Relaxed structures from a DFT study of SiH3N(CH3)2 adsorbed on Si-terminated tetragonal WSi2(112) precovered with 9.6 CO per nm²

They can include metastable forms and reference structures, such as a clean host or a free molecule. Learned potentials proposed many of the starting structures, and made any amorphous part.

A slab (C14H9NO12Si61W24), relaxed in rev-vdW-DF2 with the first 48 atoms held:
121
Lattice="12.8777 0 0 -3.2607 9.6582 0 0 0 30" pbc="T T F"
Si 3.079 3.092 6
Si 9.518 3.092 6
Si -0.154 6.311 6
Si 6.285 6.311 6
Si 3.051 9.531 6
Si 9.49 9.531 6
Si 5.51 2.3 6.67
Si 11.949 2.3 6.67
Si 2.276 5.519 6.67
Si 8.715 5.519 6.67
Si -0.957 8.739 6.67
Si 5.482 8.739 6.67
W 1.479 1.485 7.321
W 7.918 1.485 7.321
W 4.685 4.705 7.321
W 11.124 4.705 7.321
W 1.451 7.924 7.321
W 7.89 7.924 7.321
Si 3.887 0.671 7.973
Si 10.326 0.671 7.973
Si 0.654 3.89 7.973
Si 7.093 3.89 7.973
Si 3.86 7.109 7.973
Si 10.299 7.109 7.973
Si 3.085 3.098 8.643
Si 9.524 3.098 8.643
Si -0.148 6.317 8.643
Si 6.29 6.317 8.643
Si 3.057 9.537 8.643
Si 9.496 9.537 8.643
W 5.493 2.283 9.294
W 11.932 2.283 9.294
W 2.26 5.503 9.294
W 8.699 5.503 9.294
W -0.973 8.722 9.294
W 5.465 8.722 9.294
Si 1.462 1.468 9.946
Si 7.901 1.468 9.946
Si 4.668 4.688 9.946
Si 11.107 4.688 9.946
Si 1.435 7.907 9.946
Si 7.874 7.907 9.946
Si 3.893 0.676 10.616
Si 10.332 0.676 10.616
Si 0.66 3.896 10.616
Si 7.099 3.896 10.616
Si 3.866 7.115 10.616
Si 10.304 7.115 10.616
W 3.071 3.067 11.331
W 9.511 3.08 11.328
W -0.123 6.306 11.318
W 6.251 6.313 11.321
W 3.038 9.51 11.311
W 9.465 9.551 11.287
Si 5.488 2.266 11.896
Si 11.937 2.317 11.939
Si 2.244 5.512 11.873
Si -0.959 8.69 11.893
Si 5.479 8.729 11.882
Si 8.712 5.496 12.014
Si 4.662 4.676 12.632
Si 7.908 7.929 12.602
Si 1.434 1.442 12.682
Si 7.838 1.441 12.651
Si 1.45 7.928 12.691
Si 11.109 4.713 12.862
W 10.265 7.211 13.121
W 10.359 0.788 13.335
W 0.759 3.847 13.319
W 7.028 3.89 13.256
W 3.916 7.108 13.287
W 3.96 0.693 13.376
Si 3.147 3.045 13.888
Si 9.3 3.081 13.85
Si 6.314 6.269 13.857
Si 0.089 6.218 13.977
Si 2.991 9.349 14.187
Si 9.229 9.266 14.243
Si -1.308 9.042 14.348
Si 2.556 5.349 14.437
Si 5.42 8.898 14.391
Si 5.746 2.208 14.622
Si 12.058 2.241 14.732
C 10.391 4.101 14.949
C -1.277 6.892 15.023
C 7.327 4.361 15.168
Si 10.069 5.894 15.191
C 9.91 0.984 15.284
C 0.964 3.512 15.303
C 4.115 6.855 15.28
C 6.639 7.688 15.306
C 3.721 0.643 15.371
O 11.264 3.385 15.74
C 1.534 6.329 15.652
C 4.627 3.279 15.768
O -1.069 8.114 15.754
C -0.158 0.741 15.867
C 6.416 0.701 15.875
O 7.38 7.679 16.245
O 7.486 4.565 16.313
O 9.703 1.086 16.434
O 1.205 3.408 16.45
O 4.28 6.818 16.441
O 3.592 0.678 16.53
H 9.561 6.34 16.667
O 1.342 6.815 16.703
O 4.413 3.801 16.786
O 0.241 0.658 16.994
O 6.803 0.68 16.998
H -0.086 5.404 18.33
Si 9.629 6.65 18.315
H -0.092 7.969 18.3
H 8.965 7.966 18.382
H 8.898 5.426 18.717
H -1.567 8.802 18.838
N -1.675 6.69 18.906
H -1.52 4.581 19.001
C -0.916 7.939 19.026
C -0.884 5.474 19.086
H -0.501 8.017 20.044
H -0.415 5.476 20.084

A slab (C14H9NO12Si61W24), relaxed in rev-vdW-DF2 with the first 48 atoms held:
121
Lattice="12.8777 0 0 -3.2607 9.6582 0 0 0 30" pbc="T T F"
Si 3.079 3.092 6
Si 9.518 3.092 6
Si -0.154 6.311 6
Si 6.285 6.311 6
Si 3.051 9.531 6
Si 9.49 9.531 6
Si 5.51 2.3 6.67
Si 11.949 2.3 6.67
Si 2.276 5.519 6.67
Si 8.715 5.519 6.67
Si -0.957 8.739 6.67
Si 5.482 8.739 6.67
W 1.479 1.485 7.321
W 7.918 1.485 7.321
W 4.685 4.705 7.321
W 11.124 4.705 7.321
W 1.451 7.924 7.321
W 7.89 7.924 7.321
Si 3.887 0.671 7.973
Si 10.326 0.671 7.973
Si 0.654 3.89 7.973
Si 7.093 3.89 7.973
Si 3.86 7.109 7.973
Si 10.299 7.109 7.973
Si 3.085 3.098 8.643
Si 9.524 3.098 8.643
Si -0.148 6.317 8.643
Si 6.29 6.317 8.643
Si 3.057 9.537 8.643
Si 9.496 9.537 8.643
W 5.493 2.283 9.294
W 11.932 2.283 9.294
W 2.26 5.503 9.294
W 8.699 5.503 9.294
W -0.973 8.722 9.294
W 5.465 8.722 9.294
Si 1.462 1.468 9.946
Si 7.901 1.468 9.946
Si 4.668 4.688 9.946
Si 11.107 4.688 9.946
Si 1.435 7.907 9.946
Si 7.874 7.907 9.946
Si 3.893 0.676 10.616
Si 10.332 0.676 10.616
Si 0.66 3.896 10.616
Si 7.099 3.896 10.616
Si 3.866 7.115 10.616
Si 10.304 7.115 10.616
W 3.075 3.071 11.34
W 9.518 3.083 11.327
W -0.135 6.31 11.298
W 6.241 6.284 11.261
W 3.05 9.516 11.333
W 9.45 9.546 11.338
Si 2.25 5.505 11.838
Si 5.499 2.278 11.899
Si 11.942 2.323 11.945
Si -0.964 8.69 11.88
Si 5.492 8.723 11.851
Si 8.703 5.491 12.006
Si 7.909 1.437 12.616
Si 4.67 4.718 12.62
Si 1.446 1.43 12.681
Si 7.867 7.805 12.68
Si 1.427 7.916 12.702
Si 11.109 4.718 12.866
W 10.27 7.208 13.128
W 7.052 3.852 13.247
W 0.799 3.837 13.347
W 3.979 7.154 13.348
W 3.956 0.705 13.367
W 10.338 0.8 13.35
Si 3.129 3.107 13.895
Si 9.335 3.075 13.851
Si 0.046 6.221 13.912
Si 3.055 9.451 13.894
Si 6.215 6.055 14.098
Si 9.304 9.307 14.127
Si 6.06 8.4 14.341
Si 2.286 5.673 14.425
Si -1.235 9.004 14.362
Si 5.624 2.36 14.633
Si 12.041 2.267 14.732
C 10.414 4.122 14.936
C -1.229 6.872 15.053
C 7.434 4.081 15.187
Si 10.088 5.908 15.203
C 9.936 0.887 15.314
C 1.087 3.334 15.282
C 3.851 7.464 15.333
C 3.853 0.676 15.375
C 6.639 1.021 15.527
C 4.366 3.512 15.478
C 6.622 7.17 15.729
C -0.158 0.744 15.771
O 11.279 3.404 15.75
O -0.974 8.105 15.773
C 1.72 5.894 16.167
O 7.596 4.162 16.346
O 1.359 3.103 16.406
O 4.239 4.265 16.4
O 3.794 0.67 16.54
O 9.785 0.948 16.47
O 3.76 7.616 16.489
O 7.073 0.756 16.603
H 9.58 6.247 16.705
O 7.372 7.177 16.664
O 0.133 0.561 16.922
O 1.281 5.96 17.229
H -1.474 5.351 18.107
Si 10.103 6.035 18.283
H -1.493 9.187 18.448
H 8.932 5.243 18.72
H -0.561 7.69 18.698
H 8.884 9.138 18.96
N 10.241 7.513 19.072
C -1.396 8.291 19.078
H 8.176 7.601 19.522
C 9.069 8.238 19.565
H -1.168 8.601 20.111
H 9.239 8.542 20.612

A slab (C14H9NO12Si61W24), relaxed in rev-vdW-DF2 with the first 48 atoms held:
121
Lattice="12.8777 0 0 -3.2607 9.6582 0 0 0 30" pbc="T T F"
Si 3.079 3.092 6
Si 9.518 3.092 6
Si -0.154 6.311 6
Si 6.285 6.311 6
Si 3.051 9.531 6
Si 9.49 9.531 6
Si 5.51 2.3 6.67
Si 11.949 2.3 6.67
Si 2.276 5.519 6.67
Si 8.715 5.519 6.67
Si -0.957 8.739 6.67
Si 5.482 8.739 6.67
W 1.479 1.485 7.321
W 7.918 1.485 7.321
W 4.685 4.705 7.321
W 11.124 4.705 7.321
W 1.451 7.924 7.321
W 7.89 7.924 7.321
Si 3.887 0.671 7.973
Si 10.326 0.671 7.973
Si 0.654 3.89 7.973
Si 7.093 3.89 7.973
Si 3.86 7.109 7.973
Si 10.299 7.109 7.973
Si 3.085 3.098 8.643
Si 9.524 3.098 8.643
Si -0.148 6.317 8.643
Si 6.29 6.317 8.643
Si 3.057 9.537 8.643
Si 9.496 9.537 8.643
W 5.493 2.283 9.294
W 11.932 2.283 9.294
W 2.26 5.503 9.294
W 8.699 5.503 9.294
W -0.973 8.722 9.294
W 5.465 8.722 9.294
Si 1.462 1.468 9.946
Si 7.901 1.468 9.946
Si 4.668 4.688 9.946
Si 11.107 4.688 9.946
Si 1.435 7.907 9.946
Si 7.874 7.907 9.946
Si 3.893 0.676 10.616
Si 10.332 0.676 10.616
Si 0.66 3.896 10.616
Si 7.099 3.896 10.616
Si 3.866 7.115 10.616
Si 10.304 7.115 10.616
W 3.071 3.067 11.331
W 9.511 3.08 11.328
W -0.123 6.306 11.317
W 6.251 6.313 11.321
W 3.038 9.51 11.311
W 9.464 9.551 11.288
Si 5.488 2.266 11.897
Si 11.937 2.317 11.939
Si 2.244 5.512 11.872
Si -0.96 8.69 11.893
Si 5.479 8.729 11.882
Si 8.712 5.496 12.014
Si 4.662 4.677 12.633
Si 7.908 7.928 12.602
Si 1.434 1.441 12.682
Si 7.838 1.441 12.651
Si 1.449 7.928 12.692
Si 11.109 4.713 12.862
W 10.265 7.211 13.122
W 10.359 0.788 13.335
W 0.76 3.847 13.319
W 7.028 3.89 13.256
W 3.915 7.108 13.287
W 3.96 0.693 13.375
Si 3.147 3.046 13.889
Si 9.3 3.081 13.85
Si 6.313 6.269 13.857
Si 0.088 6.219 13.976
Si 2.99 9.349 14.187
Si 9.229 9.266 14.243
Si -1.307 9.042 14.348
Si 2.55 5.354 14.437
Si 5.42 8.898 14.391
Si 5.745 2.209 14.623
Si 12.058 2.24 14.733
C 10.391 4.101 14.95
C -1.276 6.892 15.024
C 7.325 4.359 15.169
Si 10.068 5.894 15.191
C 9.91 0.984 15.285
C 0.968 3.505 15.302
C 4.112 6.858 15.281
C 6.638 7.687 15.306
C 3.72 0.644 15.37
O 11.265 3.385 15.741
C 1.533 6.321 15.662
C 4.619 3.282 15.759
O -1.069 8.114 15.754
C -0.16 0.739 15.868
C 6.416 0.703 15.874
O 7.379 7.678 16.245
O 7.483 4.562 16.314
O 9.703 1.085 16.434
O 1.21 3.398 16.449
O 4.276 6.824 16.442
O 3.591 0.68 16.53
H 9.561 6.339 16.669
O 1.334 6.798 16.716
O 4.406 3.808 16.776
O 0.237 0.655 16.996
O 6.803 0.682 16.997
Si 9.614 6.648 18.317
H -0.104 7.948 18.319
H -0.113 5.38 18.351
H 8.958 7.969 18.381
H 8.87 5.429 18.714
N -1.695 6.678 18.922
H -1.575 8.789 18.86
H 11.324 4.568 19.019
C -0.929 7.922 19.044
C -0.913 5.457 19.105
H -0.446 5.457 20.104
H -0.514 7.994 20.063

A slab (C14H9NO12Si61W24), relaxed in rev-vdW-DF2 with the first 48 atoms held:
121
Lattice="12.8777 0 0 -3.2607 9.6582 0 0 0 30" pbc="T T F"
Si 3.079 3.092 6
Si 9.518 3.092 6
Si -0.154 6.311 6
Si 6.285 6.311 6
Si 3.051 9.531 6
Si 9.49 9.531 6
Si 5.51 2.3 6.67
Si 11.949 2.3 6.67
Si 2.276 5.519 6.67
Si 8.715 5.519 6.67
Si -0.957 8.739 6.67
Si 5.482 8.739 6.67
W 1.479 1.485 7.321
W 7.918 1.485 7.321
W 4.685 4.705 7.321
W 11.124 4.705 7.321
W 1.451 7.924 7.321
W 7.89 7.924 7.321
Si 3.887 0.671 7.973
Si 10.326 0.671 7.973
Si 0.654 3.89 7.973
Si 7.093 3.89 7.973
Si 3.86 7.109 7.973
Si 10.299 7.109 7.973
Si 3.085 3.098 8.643
Si 9.524 3.098 8.643
Si -0.148 6.317 8.643
Si 6.29 6.317 8.643
Si 3.057 9.537 8.643
Si 9.496 9.537 8.643
W 5.493 2.283 9.294
W 11.932 2.283 9.294
W 2.26 5.503 9.294
W 8.699 5.503 9.294
W -0.973 8.722 9.294
W 5.465 8.722 9.294
Si 1.462 1.468 9.946
Si 7.901 1.468 9.946
Si 4.668 4.688 9.946
Si 11.107 4.688 9.946
Si 1.435 7.907 9.946
Si 7.874 7.907 9.946
Si 3.893 0.676 10.616
Si 10.332 0.676 10.616
Si 0.66 3.896 10.616
Si 7.099 3.896 10.616
Si 3.866 7.115 10.616
Si 10.304 7.115 10.616
W 3.121 3.09 11.348
W 9.476 3.088 11.289
W -0.18 6.32 11.286
W 3.023 9.505 11.302
W 9.499 9.534 11.316
W 6.307 6.312 11.378
Si 8.773 5.448 11.833
Si 5.485 2.29 11.898
Si -0.921 8.663 11.855
Si 11.901 2.3 12.011
Si 2.26 5.521 12.013
Si 5.452 8.702 11.985
Si 1.407 1.659 12.507
Si 7.904 1.472 12.63
Si 4.697 4.761 12.645
Si 7.941 8.074 12.649
Si 11.126 4.729 12.682
Si 1.375 7.888 12.776
W 0.611 3.969 13.114
W 10.264 0.763 13.224
W 10.308 7.054 13.245
W 3.838 0.653 13.29
W 7.188 3.771 13.373
W 3.82 7.151 13.428
Si 3.083 9.576 13.764
Si 9.73 3.191 13.88
Si -0.226 6.295 13.913
Si -2.022 9.412 13.874
Si 3.245 2.974 14.012
Si 8.029 6.057 14.035
C 7.24 8.696 14.534
Si 5.644 2.07 14.565
Si 6.059 7.205 14.662
Si 12.176 0.652 14.88
C 9.265 0.977 14.931
C 1.894 3.868 14.92
Si 5.14 4.38 14.944
Si 2.527 5.639 15.05
C 0.417 9.598 15.148
Si -0.19 2.897 15.215
C 3.598 7.99 15.246
C 7.774 3.787 15.282
C 10.359 7.131 15.269
C 10.945 3.674 15.609
O 8.129 8.902 15.578
C 0.839 6.318 15.691
O 8.764 0.99 15.99
O 1.182 3.387 16.087
O 0.368 9.201 16.242
C 5.868 1.778 16.401
O 7.972 3.867 16.437
C 3.847 5.203 16.415
O 10.393 7.245 16.423
O 3.468 8.313 16.379
O 10.593 4.388 16.488
C 6.242 7.063 16.567
O 0.32 6.436 16.753
H 3.347 2.279 16.991
H 1.424 0.897 17.529
O 6.072 1.69 17.526
O 3.984 5.198 17.59
O 6.521 6.902 17.665
Si 2.519 1.717 18.131
H -0.139 2.721 18.404
H 0.456 4.395 18.601
H 3.477 0.89 18.924
C 0.462 3.383 19.046
N 1.804 2.852 19.207
H 2.749 4.629 19.905
H -0.04 3.441 20.028
C 2.604 3.57 20.187
H 3.596 3.107 20.289
H 2.111 3.546 21.176

A slab (C14H9NO12Si61W24), relaxed in rev-vdW-DF2 with the first 48 atoms held:
121
Lattice="12.8777 0 0 -3.2607 9.6582 0 0 0 30" pbc="T T F"
Si 3.079 3.092 6
Si 9.518 3.092 6
Si -0.154 6.311 6
Si 6.284 6.311 6
Si 3.051 9.531 6
Si 9.49 9.531 6
Si 5.51 2.3 6.67
Si 11.949 2.3 6.67
Si 2.276 5.52 6.67
Si 8.715 5.52 6.67
Si -0.957 8.739 6.67
Si 5.482 8.739 6.67
W 1.479 1.485 7.322
W 7.918 1.485 7.322
W 4.685 4.705 7.322
W 11.124 4.705 7.322
W 1.451 7.924 7.322
W 7.89 7.924 7.322
Si 3.887 0.671 7.973
Si 10.326 0.671 7.973
Si 0.654 3.89 7.973
Si 7.093 3.89 7.973
Si 3.86 7.109 7.973
Si 10.298 7.109 7.973
Si 3.085 3.098 8.643
Si 9.524 3.098 8.643
Si -0.148 6.317 8.643
Si 6.29 6.317 8.643
Si 3.057 9.537 8.643
Si 9.496 9.537 8.643
W 5.493 2.283 9.294
W 11.932 2.283 9.294
W 2.26 5.503 9.294
W 8.699 5.503 9.294
W -0.973 8.722 9.294
W 5.465 8.722 9.294
Si 1.462 1.468 9.946
Si 7.901 1.468 9.946
Si 4.668 4.688 9.946
Si 11.107 4.688 9.946
Si 1.435 7.907 9.946
Si 7.874 7.907 9.946
Si 3.893 0.676 10.616
Si 10.332 0.676 10.616
Si 0.66 3.896 10.616
Si 7.099 3.896 10.616
Si 3.866 7.115 10.616
Si 10.304 7.115 10.616
W 9.496 9.545 11.248
W 3.069 3.092 11.335
W 9.499 3.06 11.333
W 6.304 6.305 11.306
W 3.028 9.522 11.306
W -0.169 6.297 11.362
Si 8.784 5.436 11.825
Si 5.489 2.272 11.92
Si 2.252 5.514 11.929
Si -1.01 8.703 11.934
Si 5.43 8.749 11.916
Si 11.93 2.281 11.952
Si 7.902 8.097 12.422
Si 4.686 4.781 12.587
Si 7.902 1.449 12.732
Si 1.403 1.47 12.704
Si 1.436 7.952 12.717
Si 11.107 4.733 12.753
W 3.844 0.69 13.348
W 10.357 0.702 13.316
W 10.194 7.111 13.274
W 3.917 7.184 13.318
W 0.64 3.907 13.37
W 7.056 3.894 13.377
Si 7.671 6.261 13.822
Si 6.278 0.037 13.906
Si 3.038 3.18 13.867
Si 9.528 3.172 13.882
Si -0.1 6.37 14
Si 6.123 8.022 14.418
Si 9.249 9.305 14.405
Si -1.261 8.924 14.451
Si 5.318 2.526 14.574
Si 2.313 5.626 14.556
Si 12.088 2.114 14.655
Si 5.23 5.563 14.936
C 9.544 0.763 15.155
C 9.962 6.563 15.192
C 3.46 7.827 15.185
C 3.397 0.927 15.303
C 7.596 3.824 15.318
C 0.576 3.924 15.394
C 10.773 3.228 15.572
C -0.359 7.723 15.678
C 6.103 1.388 15.884
C 3.585 4.917 15.939
C 12.594 0.685 16.061
C 6.122 7.053 16.124
O 9.128 0.838 16.244
O 9.839 6.324 16.324
O 3.263 7.984 16.335
O 3.162 1.105 16.439
O 7.794 3.851 16.465
O 0.593 3.987 16.559
O 10.557 3.634 16.659
O -0.038 7.519 16.794
O 6.235 1.034 16.984
O 3.474 4.439 17.028
O 0.004 0.729 17.212
O 6.503 7.076 17.246
H 1.035 5.374 18.881
H -0.713 3.653 18.951
H 3.742 2.654 19.291
H 1.979 0.922 19.396
H 2.649 5.003 19.542
H -0.327 2.044 19.615
N 1.263 3.423 19.64
C -0.152 3.12 19.738
C 1.574 4.838 19.683
Si 2.478 2.213 19.94
H 1.27 5.293 20.648
H -0.57 3.436 20.715
H 2.747 2.033 21.407

A slab (C12O12Si60W24), relaxed in rev-vdW-DF2 with the first 48 atoms held:
108
Lattice="12.8777 0 0 -3.2607 9.6582 0 0 0 30" pbc="T T F"
Si 3.079 3.092 6
Si 9.518 3.092 6
Si -0.154 6.311 6
Si 6.285 6.311 6
Si 3.051 9.531 6
Si 9.49 9.531 6
Si 5.51 2.3 6.67
Si 11.949 2.3 6.67
Si 2.276 5.519 6.67
Si 8.715 5.519 6.67
Si -0.957 8.739 6.67
Si 5.482 8.739 6.67
W 1.479 1.485 7.321
W 7.918 1.485 7.321
W 4.685 4.705 7.321
W 11.124 4.705 7.321
W 1.451 7.924 7.321
W 7.89 7.924 7.321
Si 3.887 0.671 7.973
Si 10.326 0.671 7.973
Si 0.654 3.89 7.973
Si 7.093 3.89 7.973
Si 3.86 7.109 7.973
Si 10.299 7.109 7.973
Si 3.085 3.098 8.643
Si 9.524 3.098 8.643
Si -0.148 6.317 8.643
Si 6.29 6.317 8.643
Si 3.057 9.537 8.643
Si 9.496 9.537 8.643
W 5.493 2.283 9.294
W 11.932 2.283 9.294
W 2.26 5.503 9.294
W 8.699 5.503 9.294
W -0.973 8.722 9.294
W 5.465 8.722 9.294
Si 1.462 1.468 9.946
Si 7.901 1.468 9.946
Si 4.668 4.688 9.946
Si 11.107 4.688 9.946
Si 1.435 7.907 9.946
Si 7.874 7.907 9.946
Si 3.893 0.676 10.616
Si 10.332 0.676 10.616
Si 0.66 3.896 10.616
Si 7.099 3.896 10.616
Si 3.866 7.115 10.616
Si 10.304 7.115 10.616
W 3.06 3.072 11.331
W 9.507 3.078 11.319
W -0.126 6.306 11.315
W 6.245 6.292 11.301
W 3.053 9.494 11.335
W 9.457 9.566 11.318
Si 5.488 2.259 11.892
Si 2.248 5.492 11.853
Si -0.948 8.722 11.857
Si 5.491 8.723 11.888
Si 11.932 2.328 11.952
Si 8.691 5.495 12.042
Si 7.89 1.4 12.646
Si 4.628 4.698 12.622
Si 7.953 7.861 12.588
Si 1.419 1.44 12.722
Si 1.41 7.929 12.695
Si 11.043 4.724 12.824
W 10.311 7.238 13.061
W 7.023 3.8 13.228
W 3.946 0.696 13.358
W 10.324 0.828 13.376
W 0.766 3.874 13.39
W 4.054 7.131 13.442
Si 9.295 3.09 13.834
Si 3.087 3.091 13.877
Si 3.069 9.416 13.921
Si -0.21 6.187 13.984
Si 6.216 5.944 14.055
Si 9.364 9.418 14.053
Si 2.089 5.908 14.41
Si 6.307 8.347 14.435
Si -1.22 8.977 14.352
Si 5.581 2.325 14.651
Si 11.944 2.414 14.764
C 10.255 4.236 14.913
Si 9.758 6.042 15.124
C 7.348 3.92 15.198
C -1.456 6.859 15.212
C 9.82 0.99 15.31
C 1.046 3.478 15.344
C 7.139 6.947 15.318
C 3.767 0.704 15.366
C 4.307 3.524 15.429
C 4.127 7.274 15.449
C 6.542 0.957 15.576
O 11.164 3.588 15.738
C -0.238 0.879 15.767
O -1.076 8.113 15.795
O 8.351 6.726 15.86
C 1.688 6.111 16.235
O 4.158 4.299 16.331
O 7.475 3.962 16.36
O 3.664 0.719 16.527
O 9.594 1.1 16.451
O 1.277 3.287 16.479
O 4.149 7.363 16.608
O 6.892 0.636 16.665
O -0.085 0.599 16.913
O 1.312 6.263 17.303
